{"compound": "Cs₄AuBr₃", "space_group": "Cmmm", "method": "PBEsol", "relative permittivity εr (electronic contribution, averaged over directions)": 2.924, "static refractive index n(0) averaged over directions": 1.710}
{"compound": "Fr2Li3I4Br", "space_group": "C2/m", "method": "r²SCAN", "relative permittivity εr (electronic contribution, averaged over directions)": 3.084, "static refractive index n(0) averaged over directions": 1.756}
{"compound": "GaPbIO₆", "space_group": "P312", "system": "biaxially strained by +1% in the (0001) plane", "method": "LDA", "relative permittivity εr (electronic contribution, averaged over directions)": 4.614, "static refractive index n(0) averaged over directions": 2.148}
{"compound": "KLu₂NbO₆", "space_group": "C2/m", "method": "r²SCAN", "relative permittivity εr (electronic contribution, averaged over directions)": 3.924, "static refractive index n(0) averaged over directions": 1.981}
{"compound": "Cd2HgZn3S6", "space_group": "P3m1", "system": "-1% biaxial strain in the (10-10) plane", "method": "PBEsol", "remark": "doubtful", "relative permittivity εr (electronic contribution, averaged over directions)": 6.864, "static refractive index n(0) averaged over directions": 2.620}
{"compound": "HfZrGe₂O₈", "space_group": "I4̄m2", "system": "biaxially strained by +3% in the (100) plane", "method": "r²SCAN+D3(BJ)", "relative permittivity εr (electronic contribution, averaged over directions)": 4.152, "static refractive index n(0) averaged over directions": 2.038}
{"compound": "ZnSiPSb", "space_group": "Cc", "method": "PBEsol", "remark": "doubtful", "relative permittivity εr (electronic contribution, averaged over directions)": 14.36, "static refractive index n(0) averaged over directions": 3.789}
{"compound": "K₂SiN₂", "space_group": "I4/mmm", "method": "r²SCAN+D4", "remark": "doubtful", "relative permittivity εr (electronic contribution, averaged over directions)": 3.176, "static refractive index n(0) averaged over directions": 1.782}
{"compound": "TlInCl₃", "space_group": "R3", "method": "PBEsol", "relative permittivity εr (electronic contribution, averaged over directions)": 4.288, "static refractive index n(0) averaged over directions": 2.071}
{"compound": "Ag₂GaBSe₄", "space_group": "I4̄", "method": "r²SCAN", "relative permittivity εr (electronic contribution, averaged over directions)": 7.967, "static refractive index n(0) averaged over directions": 2.822}
{"compound": "Li₂MgGeSeS₃", "space_group": "P1", "method": "r²SCAN", "relative permittivity εr (electronic contribution, averaged over directions)": 4.293, "static refractive index n(0) averaged over directions": 2.072}
{"compound": "Rb₂HgGeSe₄", "space_group": "I4̄2m", "method": "r²SCAN+D3(BJ)-ATM", "relative permittivity εr (electronic contribution, averaged over directions)": 5.362, "static refractive index n(0) averaged over directions": 2.316}
{"compound": "GaAlS₂Se", "space_group": "Cm", "system": "biaxially strained by -0.5% in the (100) plane", "method": "r²SCAN+D3(BJ)-ATM", "relative permittivity εr (electronic contribution, averaged over directions)": 5.308, "static refractive index n(0) averaged over directions": 2.304}
{"compound": "Mg₂Zn₂S₃Se", "space_group": "P3m1", "system": "+1% strain applied along the [112̄0] axis", "method": "r²SCAN+D4", "relative permittivity εr (electronic contribution, averaged over directions)": 4.736, "static refractive index n(0) averaged over directions": 2.176}
{"compound": "MgSiAsP", "space_group": "I2₁2₁2₁", "method": "PBEsol", "remark": "doubtful", "relative permittivity εr (electronic contribution, averaged over directions)": 9.559, "static refractive index n(0) averaged over directions": 3.092}
{"compound": "Al5As4Sb", "space_group": "R3m", "method": "PBEsol", "remark": "doubtful", "relative permittivity εr (electronic contribution, averaged over directions)": 10.13, "static refractive index n(0) averaged over directions": 3.184}